DFT results

At the DFT-HSE06 level, HgSe2Zn in #122 shows a volume of 26.0 Å³/atom. At the DFT-r2SCAN level, I4InNaRb2 in #10 shows a volume of 44.4 Å³/atom. At the r2SCAN+D4 level, Ga3AlNSb2As in Pm shows a volume of 21.5 Å³/atom. According to DFT-PBEsol, BMgNi3 in #221 has a volume of 11.1 Å³/atom. According to SevenNet-0 (machine-learned potential), AlInN4Sc2 in #156 has a volume of 14.0 Å³/atom. According to DFT-HSE06, WIrNiSi3 in Pmm2 has a volume of 15.0 Å³/atom. At the DFT (LDA) level, Cl4GeSi in #31 (under biaxial strain of +3% in the (100) plane) shows a volume of 26.9 Å³/atom. At the PET-OMat-S+D3(BJ) (machine-learned potential) level, Hf2Cl4IBr3 in P1 shows a volume of 31.4 Å³/atom.